At the AMSET without the carriers' screening of phonons (r2SCAN's bands fitted to HSE06's, with spin-orbit coupling) level, CdGeN2 (Pna21) shows an n-type electrical conductivity from AMSET at a carrier density of 10¹⁹ cm⁻³ and T = 600 K of 132 S/cm.